DFT results

Within rev-vdW-DF2, the reaction NH3* → NH2* + H* on Si-terminated TiSi(210) (axes b < c < a) (remark: not checked against measurements) is found to have a reaction energy (each species adsorbed separately) of 0.22 eV.

a two-atom system of uncharged Pd and La in free space (lowest electronic state found, classical scattering by the repulsive part of the potential, by centre-of-mass energy) was studied in scalar-relativistic MP2 (remark: not checked against measurements), where its momentum-transfer cross section (at 100 eV) equals 5.10 Å², its momentum-transfer cross section (at 300 eV) equals 3.45 Å² and its momentum-transfer cross section (at 1000 eV) equals 2.02 Å².

Within HSE06 hybrid DFT, interstitial vanadium (V, which isn't a vacancy) in diamond cubic Si (Fd-3m) (charge +1, spin 2, about D2d symmetry, nucleus: Si with 4 Si at 2.33 to 2.35 Å, 4.81 Å from the atom with the most spin, mean of 4 alike) (remark: the ground state is unsure; the isotropic part lacks core polarization) is found to have an isotropic ²⁹Si hyperfine coupling a of -5.13 MHz and an axial ²⁹Si hyperfine coupling b (A∥ = a + 2b) of -0.26 MHz.

MoCl5 adsorbed on bare Co(0001) (coverage 1.19 per nm², reacted: split into MoCl4 (on Co) and Cl (on Co), 1 Mo-Cl bond opened) was studied in rev-vdW-DF2 (remark: the same calculation in r2SCAN+rVV10 missed its lab check; other products may be lower), where its reactive adsorption energy from the gas (negative if exothermic) equals -4.80 eV.

Within ωB97M-V//ωB97X-D3(BJ), the dissociation of SnBr⁻ into Sn⁻ and Br in the gas phase (remark: not checked against measurements) is found to have a dissociation energy at 0 K of 3.54 eV.

Within r2SCAN with half a core hole, an O atom (neighbours In at 2.02 Å (which has 4 O), In at 2.08 Å (6 O), Zn at 2.14 Å (5 O)) in amorphous In-Ga-Zn-O (In:Ga:Zn = 2:1:2) (defect-free, quenched sample 2, 1 eV broadening, energy scale calibrated to ZnO's measured peak) (remark: such values missed their lab check; a learned potential made the glass) is found to have an onset of the O K-edge absorption (where the cross-section reaches 0.25 Mb) of 530.29 eV, a centroid of the O K-edge absorption (over 528 to 548 eV) of 538.37 eV, a peak energy of the O K-edge absorption (1st of 4 peaks) of 532.7 eV, a peak energy of the O K-edge absorption (2nd of 4 peaks) of 535.9 eV, a peak energy of the O K-edge absorption (3rd of 4 peaks) of 538.9 eV and a peak energy of the O K-edge absorption (4th of 4 peaks) of 546.2 eV.

The removal of one surface atom as NiF2(g) on clean NiAl(110) surface after uptake of 8.7 F atoms/nm² (0.92 nm² cell) was studied in RPBE//r2SCAN+rVV10 (remark: not checked against measurements; a rebuilt layer, which a real surface needn't reach; an upper bound), where its removal energy (at the easiest site found, with any ligands taken from the surface) equals 6.48 eV.

A Zn atom (bonded to 4 O; 3.98 Å from the defect) at an O vacancy (charge 0; the missing O was bonded to 2 In and 1 Ga; nearest metals In at 1.9 Å, In at 2.0 Å, Ga at 2.9 Å, Zn at 3.9 Å and Zn at 4.0 Å) in low-density amorphous InGaZnO<sub>4</sub> (5.53 g/cm³) was studied in r2SCAN meta-GGA (remark: such values missed their lab check; a learned potential made the glass; the sign means little, as η is near 1), where its quadrupole coupling C_Q of ⁶⁷Zn equals 22.7 MHz and its field-gradient asymmetry η equals 0.96.

Within HSE06-D3(BJ)//r2SCAN+rVV10, the etch step (*Ge)(*GeH)2GeH + H2O(g) + H2O(g) → (*Ge)(*GeH)GeH(OH) + *GeH2 + H2O(g) (H2O breaking the Ge-Ge chain bond, with a second H2O as the proton's relay) on Ge(110) surface with each topmost Ge atom bonded to one H atom (1.36 nm² cell) (remark: its k-points omit Γ, so the gap may be too wide) is found to have a calculated gap of the thin slab with its surface states (before the step) of 2.47 eV, a highest occupied level of the slab (before the step, relative to vacuum) of -5.14 eV, a lowest unoccupied level of the slab (before the step, relative to vacuum) of -2.67 eV, a calculated gap of the thin slab with its surface states (at the transition state) of 2.38 eV, a calculated gap of the thin slab with its surface states (after the step, with any gaseous product gone) of 2.44 eV and a highest occupied level of the slab (after the step, with any gaseous product gone, relative to vacuum) of -5.34 eV.

A pair of Ru atoms, each substituting for Cu, in cubic copper (Fm-3m, No. 225) (108-site supercell, 3.64 Å apart, on lattice sites 3.57 Å apart, sharing 4 host neighbours) was studied in r2SCAN meta-GGA, where its change in the relaxation volume on pairing equals -0.1 Å³, its largest displacement of a host atom equals 0.04 Å, its Bader charge of Ru equals -0.24 e, its shortest Ru-Cu distance equals 2.55 Å and its displacement of Ru off the lattice site equals 0.03 Å.

Within GGA-PBEsol, vacancy-compensated Ca-doped wurtzite GaN (Ca on 12.5% of cation sites, vacancies on 4.17% of N sites) (stress-free, one quasi-random Ga42Ca6N46 cell) (remark: the same calculation in HSE06 missed its lab check) is found to have a calculated band gap (counting any defect levels) of 0.22 eV.

CH<sub>3</sub>CH adsorbed on the Al/Sc termination of Al<sub>3</sub>Sc(111) was studied in r2SCAN+rVV10//rev-vdW-DF2 (remark: the same calculation in rev-vdW-DF2 missed its lab check), where its formation energy (against CH4(g) and H2(g)) equals 1.10 eV.

HfCp(NMe2)3 adsorbed on bare W(110) (coverage 0.88 per nm², intact) was studied in r2SCAN+rVV10 (remark: this method missed its lab check), where its adsorption energy (negative if bound) equals -3.56 eV.

Within r2SCAN on HSE06 geometries, Pt on the Si site in β-trisilicon tetranitride (P6<sub>3</sub>/m, No. 176) (charge +1, spin 1/2, about Cs symmetry, nucleus: N with 2 Si at 1.72 to 1.74 Å and 1 Pt at 1.96 Å, 1.96 Å from the atom with the most spin, mean of 2 alike) is found to have a quadrupole coupling eQVzz/h of ¹⁴N of 3.57 MHz and a net spin on the atom (in its Voronoi cell) of 0.134 electrons.

Within transition-state theory on rev-vdW-DF2//r2SCAN+rVV10, the reaction MoOF4 → MoOF3* + F* at a full inhibitor layer of (dimethylamino)trimethylsilane (bound by SiMe3(NMe2) → SiC5H14N* + ½ H2; 2.0 per nm²), less one molecule per cell, on bare Mo(110) (1.54 nm² cell, gas at 10 Pa) (remark: not checked against measurements; an upper limit; its electronic state is in doubt; with estimated vibrations) is found to have a log10 of the net rate per site in s⁻¹, ignoring competing reactions (250 °C) of 4.2, a log10 of the net rate per site in s⁻¹, ignoring competing reactions (400 °C) of 4.2 and a log10 of the net rate per site in s⁻¹, ignoring competing reactions (550 °C) of 4.1.

Within LAK on r2SCAN geometries, GaAs (F-43m) at 6.25% Mg occupancy of the Ga site (1.4×10²¹ Mg atoms per cm³) (periodic array of neutral dopants, at the undoped r2SCAN lattice, no spin-orbit coupling) (remark: the same calculation in HSE06 missed its lab check) is found to have a rise of the absorption edge (undoped host with as many holes in rigid bands) of 0.627 eV, an optical effective mass (undoped host with as many holes in rigid bands) of 0.453 m_e and a unscreened plasma energy (undoped host with as many holes in rigid bands) of 2.05 eV.